First-principles data

With rev-vdW-DF2, we obtain for PCl3 adsorbed on bare Ir(111) (coverage 0.98 per nm², intact) (remark: at best metastable, as a reacted form is lower in r2SCAN+rVV10) a shortest bond from adsorbate P to surface Ir of 2.19 Å.